{"compound": "Nb3B4", "space_group": "C2/m, No. 12", "method": "optB88-vdW", "electronic DOS in a window of about ±0.4 eV centered on the Fermi energy [states/eV per atom]": 0.304}
{"compound": "A15 PtV3", "system": "substitutional W impurity at the vanadium site, 1 out of 24", "method": "PBEsol", "electronic DOS in a window of about ±0.4 eV centered on the Fermi energy [states/eV per atom]": 1.228}
{"compound": "L12 titanium trialuminide", "space_group": "Pm-3m, No. 221", "system": "substitutional W impurity at the Ti site, x_W = 25%", "method": "HSE06", "electronic DOS in a window of about ±0.4 eV centered on the Fermi energy [states/eV per atom]": 0.486}
{"compound": "Nb4GeC2Sb", "space_group": "P-6m2", "system": "Si substituting for Ge, 1 in 4", "method": "r2SCAN+rVV10", "electronic DOS in a window of about ±0.4 eV centered on the Fermi energy [states/eV per atom]": 0.436}
{"compound": "Hf2AgCu", "space_group": "P4mm", "system": "neutral Cu vacancy, 32-atom cell", "method": "r2SCAN", "electronic DOS in a window of about ±0.4 eV centered on the Fermi energy [states/eV per atom]": 0.506}
{"compound": "Pd5La2Ge2", "space_group": "P4/mmm, No. 123", "method": "TASK", "electronic DOS in a window of about ±0.4 eV centered on the Fermi energy [states/eV per atom]": 0.419}
{"compound": "covellite CuS", "space_group": "P63/mmc", "system": "neutral Cu vacancy (4-fold site), 36-atom cell", "method": "PBEsol", "electronic DOS in a window of about ±0.4 eV centered on the Fermi energy [states/eV per atom]": 0.379}
{"compound": "Sn6Nb6Sr", "space_group": "P6/mmm, No. 191", "method": "r2SCAN-L", "electronic DOS in a window of about ±0.4 eV centered on the Fermi energy [states/eV per atom]": 0.566}
{"compound": "Ru3Sr2O8", "space_group": "C2/m, No. 12", "system": "neutral vacant Sr site, 26-atom supercell", "method": "PBEsol", "electronic DOS in a window of about ±0.4 eV centered on the Fermi energy [states/eV per atom]": 0.611, "spin polarization near the Fermi level [%]": 4.37, "total magnetization of the cell [μB]": 0.170, "maximum local spin moment [μB]": 0.449}
{"compound": "Co2Fe", "space_group": "R3m, No. 160", "method": "PBEsol", "electronic DOS in a window of about ±0.4 eV centered on the Fermi energy [states/eV per atom]": 1.121, "spin polarization near the Fermi level [%]": -44.28, "maximum local spin moment [μB]": 2.744}
{"compound": "Ru2MnSb", "space_group": "Fm-3m, No. 225", "system": "substitutional Fe impurity at the Mn site, 1 out of 8", "method": "r2SCAN", "electronic DOS in a window of about ±0.4 eV centered on the Fermi energy [states/eV per atom]": 0.485, "spin polarization near the Fermi level [%]": 81.41, "total magnetization of the cell [μB]": 33.62, "maximum local spin moment [μB]": 3.867}
{"compound": "Ti3Ir2CoIn2Al", "space_group": "Amm2", "method": "MS-PBEl", "electronic DOS in a window of about ±0.4 eV centered on the Fermi energy [states/eV per atom]": 0.480, "spin polarization near the Fermi level [%]": 7.37, "maximum local spin moment [μB]": 0.611}